* gaseous SiCl2(NCMe), name: (acetonitrile)dichlorosilicon: G0W0@ωB97X-D3(BJ)//ωB97X-D3(BJ) binding energy of occupied level 7, counted from the highest, with levels of like energy grouped 14.4 eV, binding energy of occupied level 8, counted from the highest, with levels of like energy grouped 14.5 eV, binding energy of occupied level 9, counted from the highest, with levels of like energy grouped 17.5 eV, binding energy of occupied level 10, counted from the highest, with levels of like energy grouped 17.8 eV, binding energy of occupied level 11, counted from the highest, with levels of like energy grouped 19.1 eV